Computed values

Task: estimate the r2SCAN on r2SCAN+rVV10 geometries result for an N atom (bonded to 2 C and Hf, and to Si of the surface; one of 3 alike) of intact adsorbed Hf(NMe2)4 on bare (11-20) face of 4H-SiC (coverage 0.93 per nm²) (remark: partly dissociated, with a bond stretched by over 18%).
Answer: Bader charge of N (ground state) -1.45 e, Bader charge of N (with the core hole, counting its charge) -1.30 e, adsorbate's gain of Bader electrons with the core hole (which overstates the charge transfer) 0.22 and range of the initial-state N 1s shifts over the like atoms (highest less lowest) 0.49 eV

Q: What does r2SCAN+rVV10 give for the reaction As-As + H2 → As-H + H-As of one molecule with one As-As bond in amorphous As2Se3 (at one 2.54 Å bond picked as typical, with the attacked As bonded to 2 Se and 1 As, and the leaving As to 2 Se and 1 As at angles of 86° and 96° to the bond) (remark: a learned potential made the glass)?
A: The zero-point correction to the energy of the molecule beside the bond before it reacts (relative to the free gas and the empty glass) is 0.09 eV, the zero-point correction to the transition-state energy (relative to the free gas and the empty glass) is 0.05 eV and the zero-point correction to the reaction energy (from the free gas and the empty glass) is 0.15 eV.

Q: What does G0W0@ωB97X-D3(BJ)//ωB97X-D3(BJ) give for gaseous WCl5(SH) (name: pentachloro(sulfanyl)tungsten) (remark: not checked against measurements)?
A: The binding energy of occupied level 7 (counted from the highest, with levels of like energy grouped) is 14.0 eV, the binding energy of occupied level 8 (counted from the highest, with levels of like energy grouped) is 14.4 eV, the binding energy of occupied level 9 (counted from the highest, with levels of like energy grouped) is 14.4 eV, the binding energy of occupied level 10 (counted from the highest, with levels of like energy grouped) is 14.9 eV, the binding energy of occupied level 11 (counted from the highest, with levels of like energy grouped) is 15.3 eV and the binding energy of occupied level 12 (counted from the highest, with levels of like energy grouped) is 15.7 eV.

Q: What does harmonic transition-state theory on rev-vdW-DF2 give for the reaction Ti(CH3CH(CH3)O)4* → Ti(CH3CH(CH3)O)3* + CH3CH(CH3)O* on Si-terminated C54-TiSi2(111) precovered with 3.3 N(CH3)2 per nm² (1.82 nm² cell) (remark: this method missed its lab check on clean surfaces' barriers; only an estimate, as no saddle converged; may be too fast, as any rise to the separated fragments isn't counted)?
A: The log10 of the forward rate constant in s⁻¹ (200 °C) is -11.1, the log10 of the forward rate constant in s⁻¹ (300 °C) is -7.3, the log10 of the forward rate constant in s⁻¹ (400 °C) is -4.7 and the log10 of the reaction probability per collision from the gas (300 °C, if the layer doesn't block it) is -18.9.

Task: estimate the HSE06-D3(BJ)//r2SCAN+rVV10 result for the etch step (*Si)2(*SiH)SiH + F2(g) → (*Si)(*SiH)SiHF + *SiF (F2 breaking the Si-Si back bond; doped with As; As in place of a subsurface Si, two bonds from the site) on Si(100)-(2×1), with one H on each dimer atom (1.18 nm² cell) (remark: not checked against measurements; a state is metallic, and so sensitive to the k-mesh; for very heavy doping, and the dopant's effect is uncertain by about 0.1 eV; its electronic state is in doubt).
Answer: reaction energy (from the separated reactants to the product) -6.60 eV

Q: What does r2SCAN with half a core hole give for an O atom (of a hydroxyl; neighbours Ga at 1.88 Å (which has 4 O), Ga at 1.92 Å (5 O); H at 0.981 Å; 0.98 Å from the defect) at interstitial H (charge +1; as a hydroxyl; nearest metals Ga at 2.4 Å, Ga at 2.6 Å, Ga at 2.8 Å, In at 3.1 Å and Zn at 3.1 Å) in amorphous In-Ga-Zn-O (In:Ga:Zn = 2:1:1) (1 eV broadening, energy scale calibrated to ZnO's measured peak) (remark: not checked against measurements; a learned potential made the glass)?
A: The peak cross-section of the O K-edge absorption (1st of 2 peaks) is 1.59 Mb and the peak cross-section of the O K-edge absorption (2nd of 2 peaks) is 1.00 Mb.

Task: estimate the HSE06//r2SCAN+rVV10 result for Pd_1 on clean GaAs(110) (remark: the same calculation in r2SCAN+rVV10 missed its lab check on barriers; it lies within the top layers, so is no ordinary adatom).
Answer: hopping diffusion barrier in the easiest direction 0.445 eV

Task: estimate the r2SCAN+rVV10 result for polar orthorhombic (Pca21) Hf0.5Zr0.5O2 with Sr on 3.12% of the cation sites and compensating vacancies on 1.56% of the O sites ((111) film at +1% biaxial strain, one quasi-random Zr16Hf15SrO63 cell, uniform polarization reversal with the polar and spacer layers swapping roles).
Answer: volume per cation site (at the transition state) 34.01 Å³ and computed band gap (at the transition state) 4.32 eV